Calculated properties

formula & system & theory & remark & result \\
\hline
elementary step SiHCH3* + * → SiCH3* + H* on tetragonal MoSi2(112) with Si termination & - & harmonic transition-state theory on RPBE//rev-vdW-DF2 & the surface itself rearranges & log10 of the site-normalized backward rate constant in s⁻¹ at unit coverages, 300 °C 5.3 \\
decomposition of adsorbed SiCl$_3$N(C(CH$_3$)(NCH(CH$_3$)$_2$))(CH(CH$_3$)$_2$) to adsorbed N,N'-diisopropylacetamidinate and adsorbed SiCl$_3$ on the silicon-terminated (111) surface of CoSi$_2$ & iPr-amd: N,N'-diisopropylacetamidinate & harmonic transition-state theory on RPBE//rev-vdW-DF2 & a lower path, on which other bonds change too, may exist & log10 of the site-normalized backward rate constant in s⁻¹ at unit coverages, 300 °C -18.5; base-10 logarithm of the reactive sticking coefficient at 300 °C -41.1 \\